Computed values

formula	space group	case	functional	distance from the Nb atom to its nearest neighbour, As (charge +1) [Å]	displacement of the Nb atom from the lattice site (charge +1) [Å]	distance from the Nb atom to its nearest neighbour, As (charge 0) [Å]	displacement of the Nb atom from the lattice site (charge 0) [Å]
Ga7AlAs8	F-43m	Nb on Ga's site, an ordered alloy, on the 4a site with 4 As neighbours at a mean 2.46 Å	HSE06	2.50	0.08	2.52	0.04